1. spinel magnesium indium oxide, neutral magnesium vacancy, 28-atom cell, from the pure elements: WC (remark: doubtful: it includes the strain energy of another functional's geometry) E_form 9.27 eV
2. Zr2NbMoN4 (#25), neutral molybdenum vacancy, 32-atom cell, from the pure elements: PBEsol (remark: doubtful: it includes the strain energy of another functional's geometry) E_form 0.68 eV
3. Li16Nb2N8O (#148), neutral oxygen interstitial, 27-atom cell, from the pure elements: LDA (remark: doubtful: it includes the strain energy of another functional's geometry) E_form -1.15 eV
4. ilmenite-type LiTaO3 (R-3), neutral Ta vacancy, 40-atom cell, from the pure elements: PBEsol (remark: doubtful: the run may have ended in a false, metastable or unconverged electronic or spin state) E_form 17.60 eV
5. BC2N (#17), neutral nitrogen vacancy, under -0.8% of biaxial strain in the (010) plane, 64-atom cell, from the pure elements: PBEsol E_form 4.94 eV
6. GdH3O3 (P63/m), neutral O vacancy, 28-atom cell, from the pure elements: r2SCAN (remark: doubtful: it includes the strain energy of another functional's geometry) E_form 4.14 eV
7. YRu2Si2 (#139), neutral yttrium vacancy, 25-atom cell, from the pure elements: PET-MAD-S 1.6 (machine-learned potential) E_form 5.13 eV
8. Si3Ge2Sn (#156), neutral silicon vacancy (next to 1 Si and 3 Sn), 24-atom cell, from the pure elements: PBE (remark: doubtful: it includes the strain energy of another functional's geometry) E_form 0.84 eV
9. GeIn3SbSe7 (#156), neutral germanium antisite on the indium site (site 2 of 3), 36-atom cell, from the pure elements: rVV10 E_form 0.95 eV
10. Mg5Pb (#155), neutral magnesium vacancy (next to 9 Mg and 3 Pb), 24-atom cell, Mg-rich: SevenNet-l3i5 (machine-learned potential) E_form 0.43 eV
11. Ti2TaNbB8 (Pmmm), neutral H interstitial, 24-atom cell, from the pure elements: AM05 (remark: doubtful: it includes the strain energy of another functional's geometry) E_form 1.60 eV
12. Al2CS (#160), neutral aluminum vacancy (3-fold site), under -2% of biaxial strain in the (0001) plane (on the ordered crystal's own axes), 28-atom cell, from the pure elements: PBE E_form 5.86 eV
13. ordered AlP0.8As0.2 (#82), neutral aluminum interstitial, 40-atom cell, from the pure elements: PBEsol E_form 3.48 eV
14. Pd2As (#157), neutral palladium vacancy (11-fold site), 27-atom cell, As-rich: PBEsol E_form 0.06 eV
15. Sc4GaN5 (R-3m), neutral Ga vacancy, 40-atom cell, from the pure elements: PBE E_form 5.50 eV
16. Si3CGe2 (#119), neutral carbon vacancy, 30-atom cell, from the pure elements: PBEsol E_form 0.17 eV
17. TiTaAl6 (#123), neutral aluminum vacancy (next to 8 Al and 4 Ti), 32-atom cell, from the pure elements: LAK (remark: doubtful: it includes the strain energy of another functional's geometry) E_form 2.38 eV
18. SnMoS4 (#187), neutral sulfur antisite on the tin site, under +2.4% of biaxial strain in the (0001) plane, 24-atom cell, from the pure elements: PBE+D2 (remark: doubtful: it includes the strain energy of another functional's geometry) E_form 2.70 eV
19. HfMoN2 (#187), neutral molybdenum vacancy, 32-atom cell, from the pure elements: PBEsol E_form 0.22 eV
20. MgZn2Se3 (#156), neutral magnesium interstitial, 24-atom cell, from the pure elements: MACE-MPA-0+D3(BJ) (machine-learned potential) E_form 1.27 eV
21. alumina (#148), neutral oxygen vacancy, 40-atom cell, Al-rich: PBE+D4 (remark: doubtful: it includes the strain energy of another functional's geometry) E_form 1.86 eV
22. InGaAl2O6 (#8), neutral aluminum vacancy (4-fold site), 30-atom cell, from the pure elements: MACE-MPA-0 (machine-learned potential) E_form 12.04 eV
23. Ga2Al3P3As2 (#8), neutral arsenic antisite on the aluminum site (next to 4 P), 30-atom cell, from the pure elements: PBE E_form 2.62 eV
24. Sr2Sc2CAs2 (#187), neutral carbon vacancy, 28-atom cell, from the pure elements: PET-MAD-S 1.6 (machine-learned potential) E_form 0.02 eV
25. ordered SnS1.5Se0.5 (#2), neutral selenium interstitial, 24-atom cell, from the pure elements: SCAN (remark: doubtful: it includes the strain energy of another functional's geometry) E_form 2.26 eV
26. WMoSe2Te2 (#156), neutral tungsten antisite on the tellurium site (next to 3 Mo), 24-atom cell, from the pure elements: PET-OMat-S (machine-learned potential) (remark: doubtful: it includes the strain energy of another functional's geometry) E_form 4.45 eV
27. InAlPAs (R3m), neutral As interstitial, 32-atom cell, from the pure elements: r2SCAN E_form 3.23 eV
28. Hf2ZrTiS8, neutral sulfur vacancy (next to 2 Hf and 1 Ti) in a sheet, 36-atom cell, from the pure elements: PBEsol (remark: doubtful) E_form 2.59 eV
29. silica (#182), neutral lithium interstitial, 36-atom cell, Si-rich: PET-OMat-S (machine-learned potential) E_form -0.38 eV
30. ordered Sn0.75Si0.25O2 (#148), neutral oxygen vacancy (next to 3 Sn), 24-atom cell, from the pure elements: PBEsol E_form 3.25 eV
31. Ti6BSi2 (#189), neutral titanium vacancy (14-fold site), 27-atom cell, from the pure elements: PBE E_form 3.72 eV
32. Al8P4Sb3As (#160), neutral antimony vacancy, 32-atom cell, from the pure elements: PET-OMat-S (machine-learned potential) E_form 2.67 eV